Calculations on Mg14GaSn in P4/mmm with DFT (r2SCAN) yield a Sn 5p orbital occupancy per atom of 4.2 and a centre of gravity of the occupied Sn 5p states with respect to the Fermi energy of -2.89 eV.
With DFT (r2SCAN), we obtain for K2Cd2Si2O7 in P-31m, No. 162 a formation enthalpy of -2.30 eV atom⁻¹.
Calculations on Ti2Ir3In in P4/mmm, No. 123 with DFT (r2SCAN) yield a resistivity × MFP, worst axis of 15.1 ×10⁻¹⁶ Ω m².
With DFT (r2SCAN), we obtain for Nb5Rh in Cmmm an average QTAIM charge of Nb of 0.28 e and an average QTAIM charge of Rh of -1.40 e.
Calculations on Ca3Au2Bi3 in Cmcm, No. 63 with r²SCAN+rVV10 yield an Au 5d orbital occupancy per atom of 9.8, a centre of gravity of the occupied Au 5d states with respect to the Fermi energy of -4.84 eV, a Bi 6s orbital occupancy per atom of 1.9, a centre of gravity of the occupied Bi 6s states with respect to the Fermi energy of -11.16 eV, a Bi 6p orbital occupancy per atom of 4.3 and a centre of gravity of the occupied Bi 6p states with respect to the Fermi energy of -2.62 eV.
With DFT (r2SCAN), we obtain for Y2Ga3Si2 in C2/m, No. 12 a resistivity × MFP, worst axis of 22.0 ×10⁻¹⁶ Ω m².
Calculations on C10H24BrN2NaO5 in C2, No. 5 with r²SCAN+rVV10 yield an elastic shear modulus of 6.8 GPa, a Young's modulus E of 18.3 GPa, a negative ratio of transverse to axial strain of 0.34, a ρ of 1.64 g/cm³, a bulk modulus −V(∂P/∂V) of 19.4 GPa and a universal anisotropy of 0.42.
With DFT (r2SCAN), we obtain for SrPb(OH)2Br2 in Cm, No. 8 a C46 of -0.1 GPa.